Calculated properties

DFT (r2SCAN) run on interstitial O defect in the near-interface region of an amorphous Al₂O₃/bixbyite In₂O₃(001) stack, 0.0 Å into the amorphous Al2O3 from interface 2, bonded to 1 Al + 1 In + 1 O at charge +2, bonded to 4 In at charge -2, Fermi level at the VBM of bixbyite In2O3, against O2 molecules (remark: one site in one model; not converged with the cell's size; not checked against measurements) finished: E^f (q = +2) = 0.00 eV